Computed values

* zinc-blende GaAs (F-43m), B on Ga's site next to Cu on Ga's site, charge -2: r2SCAN meta-GGA Bader charge of one As atom 4.1 Å from the defect center -0.59 e, Bader charge of one Ga atom 4.4 Å from the defect center 0.65 e, mean Bader charge on 2 Ga atoms at 4.5 Å from the defect centre 0.65 e, mean Bader charge on 2 Ga atoms at 5.2 Å from the defect centre 0.65 e, mean Bader charge on 2 Ga atoms at 5.3 Å from the defect centre 0.65 e